## Cu2Ag2EuLaGe4 [C222, #21], fixed SrEuAg2Cu2Ge4 cell
HSEsol results
calculated band-gap energy: 0.0 eV

## Ti3Rh6Fe2Co [C2/m]
DFT-r2SCAN results
remark: doubtful
average volume per atom: 14 Å3/atom

## scheelite-type WBaO4, (100) biaxial strain, ε = -2%
DFT-PBEsol results
E_strained − E_unstrained: 3.531 meV per atom
mean in-plane stress σ∥ (positive = tensile): -1.417 GPa

## InBiOS2 [P4/nmm, #129]
MACE-MPA-0+D3(BJ) (machine-learned potential) results
remark: without LO-TO splitting
top zone-centre optical mode: 497 cm^-1

## Cl [Cmce, #64]
vdW-DF-cx results
harmonic mean of the directional hole effective masses: 3.415 m_0

## ordered BaAl1.5Ga0.5Se4 [Pm, #6]
DFT-r2SCAN results
harmonic mean of the directional hole effective masses: 0.857 m_0

## AgPt6Sc [P4/mmm, #123]
DFT-HSE06 results
average volume per atom: 16 Å3/atom

## Au8TaHf3 [Immm, #71]
SevenNet-0 (machine-learned potential) results
Hill-averaged shear modulus GH: 22.65 GPa
Hill Young's modulus EH: 65.07 GPa
Poisson's ratio (Voigt–Reuss–Hill average): 0.437
longitudinal acoustic velocity (polycrystalline average): 3.429 km s⁻¹
isotropic aggregate VS: 1.151 km s⁻¹
Debye temperature from elastic wave velocities: 147.2 K

## ZrPt2SSe5 [Cm]
r2SCAN+D3(BJ) results
ΔEf: -0.8 eV/atom

## VKCs2I6 [Fm-3m, #225]
DFT (LDA) results
remark: doubtful: the average over energy may be far from the value at the Fermi level itself, and can even change the other way
density of states N(E) averaged over approximately EF ± 0.2 eV: 0.761 states/eV per atom

## ZrTe5 [Cmcm], -3% biaxial strain in the (001) plane
rev-vdW-DF2 results
E_strained − E_unstrained: 10.76 meV per atom
mean in-plane stress σ∥ (positive = tensile): -1.857 GPa

## Cu2Ni8Mn [C2/m, #12]
DFT-PBEsol results
density of states N(E) averaged over approximately EF ± 0.4 eV: 1.327 states/eV per atom
DOS spin polarization near EF: -25.16 %
largest on-site spin moment: 2.961 μB

## PbGe3SSe3 [Cm], -1.5% uniaxial strain along [010]
DFT-r2SCAN results
E_strained − E_unstrained: 0.871 meV per atom
stress along the uniaxial loading direction (positive for tension): -0.725 GPa

## CaY2ZrO6 [R3]
WC results
calculated band-gap energy: 4.6 eV

## Al4NiPtAgRu [Pmmm, #47]
vdW-DF-C09 results
density of states N(E) averaged over approximately EF ± 0.2 eV: 0.302 states/eV per atom

## GaMnCu2 [Fm-3m, #225]
DFT (LDA) results
net magnetic moment μ: 0.9 Bohr magnetons per atom